formula & space group & system & method & solution energy of Br on the N site [eV] & heat of solution of bromine on the nitrogen sublattice at the solubility limit [eV] & Br_N defect relaxation volume ΔV$_{rel}$ [Å3] \\
\hline
ZrTi7N8 & Fm-3m & dilute Br solute & r2SCAN meta-GGA & 2.78 & 4.59 & 16.2 \\